α-cristobalite SiO2(101) with 4.9 single silanols per nm², reaction O-H* + ZrCp(NMe2)3 → O-Zr(NMe2)3* + CpH (first ligand exchange), 1.63 nm² cell by rev-vdW-DF2//r2SCAN+rVV10 (remark: not checked against measurements; includes a rearrangement after desorption; other bonds change too) -> energy change on desorption of the product molecule (adsorbed → gas) -0.41 eV
F-terminated Si(100)-(2×1), one F per dimer atom, etch step (*Si)SiF3 + Cl(g) → *Si• + SiClF3(g) (Cl• breaking the last Si-Si back bond; once the site has reacted with 2 F2), 1.18 nm² cell by HSE06-D3(BJ)//r2SCAN+rVV10 (remark: not checked against measurements; its electronic state is in doubt) -> energy of the desorbed gaseous product relative to its adsorbed state 0.44 eV
(-111) surface of monoclinic ZrO2, hydroxylated with 4.5 bridging OH per nm², reaction O-Zr(NEt2)3* + H2O → O-Zr(NEt2)2(OH)* + HNEt2 (co-reactant's ligand exchange; following O-H* + Zr(NEt2)4 → O-Zr(NEt2)3* + HNEt2; the grafted Zr is bonded to two O of the surface), 1.33 nm² cell by rev-vdW-DF2//r2SCAN+rVV10 (remark: not checked against measurements; includes a rearrangement after desorption; other bonds change too) -> energy change on desorption of the product molecule (adsorbed → gas) -0.15 eV